Computed values

## Cr₉CoIr₂ (Immm)
r2SCAN results
remark: doubtful: it relaxed to a cell whose proportions differ from the given one's by over 8%
atomic volume: 13.2 Å^3/atom